Computed values

With r2SCAN+rVV10, we obtain for P4S10 (space group R3) a density of 1.77 g/cm³, an energy above competing phases of 29 meV/atom and a cohesive energy of 3.39 eV/atom. Experimentally, P4S10 (P-1) has a density of 2.08 g/cm³. With PBEsol, quasi-harmonic to first order, we obtain for Ti15Mn8Co8Ga (space group F-43m) a mean linear thermal expansion at 300 K by PBEsol of 7.9 10⁻⁶/K, a mean linear thermal expansion from 300 to 1000 K by PBEsol of 8.6 10⁻⁶/K, a mean Grüneisen parameter at 300 K by PBEsol of 1.58 and a thermal pressure coefficient at 300 K by PBEsol of 4.74 MPa/K. With r2SCAN+U, we obtain for SrNiHf2O6 (space group Cmcm) a magnetic moment of 0.00 μB/atom. With r2SCAN+U+rVV10, we obtain for MgCrC2O6 (space group C2/c) a magnetic moment of 0.00 μB/atom. Calculations on Cu2Be2GeO5 (space group Cc) with r²SCAN yield a calculated band gap of 0.61 eV. Calculations on Mo3B (space group P2/m) with r²SCAN yield a density of 9.55 g/cm³, an energy above competing phases of 19 meV/atom, a cohesive energy of 6.01 eV/atom and a states at Fermi level of 0.54 per eV per atom. With GGA-PBEsol, we obtain for the (10-10) face of Zr3O (space group R-3m) a work function of 3.99 eV. With r²SCAN, we obtain for AgIn6Ti16Se32 (space group R3m) a calculated band gap of 0.23 eV. With HSE06, we obtain for Sr2PtH2I2 (space group P-3m1) a calculated least direct gap of 2.65 eV. Calculations on ordered Cs0.5Rb0.5Au (space group Fm-3m) with HSE06 yield a calculated band gap of 0.77 eV. With r2SCAN+rVV10, we obtain for Li2CaB6Te2 (space group Cm) a density of 3.48 g/cm³ and a cohesive energy of 4.91 eV/atom. With r²SCAN, we obtain for Zn3Mo2N4 (space group P-3m1) a density of 7.71 g/cm³, an energy above competing phases of 72 meV/atom and a cohesive energy of 4.19 eV/atom. Calculations on YFe4Si2 (space group Pnnm) with r²SCAN yield a formation energy of -0.39 eV/atom. With r2SCAN+U, we obtain for Cr3Ti5O16 (space group Cm) a volume of 10.1 Å³/atom. Calculations on InAlO (space group Imma) with r²SCAN yield a magnetic moment of 0.00 μB/atom. Calculations on HfAg2 (space group I4/mmm) with r²SCAN yield a volume of 18.4 Å³/atom. Calculations on AgZnAlO3 (space group Cm) with r²SCAN yield a formation energy of -1.95 eV/atom. With HSE06, we obtain for LiNd2OsO6 (space group P21/c) (remark: 4f moments left out) a largest atomic moment of 1.41 μB, a magnetisation of 0.00 T and a lead of parallel spins over the best other order of -11 meV per magnetic atom. Calculations on the (010) face of Ti4GaB7 (space group Cmcm) with r²SCAN yield a surface energy of 0.27 J/m2. With r²SCAN, we obtain for GaSiO2(BO3) (space group P21/c) a formation energy of -2.51 eV/atom. Calculations on SrMg2Fe2Cu2P4 (space group I4mm) (double counting: fixed, bands: pbesol, kelvin: 600) with PBEsol+DMFT at 600 K with a fixed double counting, paramagnetic yield a paramagnet's gap by DMFT of 0.0 eV, a mass enhancement by DMFT of 1.17, an electronic heat capacity coefficient γ by DMFT, per formula unit of 9.3 mJ/(mol K²), a paramagnet's largest lasting local moment along one axis by DMFT of 0.15 μB and a largest instantaneous local moment along one axis by DMFT of 1.67 μB. Calculations on NbMoMn3P5 (space group P3m1) with r2SCAN+rVV10 yield a formation energy of -0.69 eV/atom. Calculations on Sr3La2As4 (space group P41212) with r²SCAN yield a volume of 29.8 Å³/atom. Calculations on ordered Mg0.25Zn0.75Te (space group I-42m) with HSE06 yield a formation energy of -0.71 eV/atom.